DFT results

Compound & Symmetry & System & Theory & Remark & Principal ⁸⁹Y hyperfine value (smallest in size) [MHz] & Principal ⁸⁹Y hyperfine value (middle in size) [MHz] & Principal ⁸⁹Y hyperfine value (largest in size) [MHz] \\
\hline
cubic O3Y2 & Ia-3, no. 206 & missing oxygen atom, charge -1, spin 1/2, about C1 symmetry, nucleus: Y with 5 O at 2.25 to 2.37 Å, with the most spin & HSE06 & hardly checked against measurements for such a metal; the orbital term is left out, and may be large; the isotropic part lacks core polarization & -19.4 & -26.8 & -34.5 \\
monoclinic HfO2 & P21/c & Y on Hf's site, charge 0, spin 1/2, about C1 symmetry, nucleus: Y with 7 O at 2.16 to 2.37 Å, part of the defect, 2.37 Å from the atom with the most spin & HSE06 & a lower, rearranged state exists; the isotropic part lacks core polarization & 2.56 & 2.83 & 3.10 \\